First-principles data

| Crystal | Space group | Functional | Remark | Energy relative to the composition-weighted average of MgCdZn2S4 and MgCdZn2Se4 in their R3m forms [meV/atom] |
|---|---|---|---|---|
| monoclinic Zn2CdMgSeS3 | Cm, #8 | SOGGA | doubtful: it includes the strain energy of another functional's geometry | 20.15 |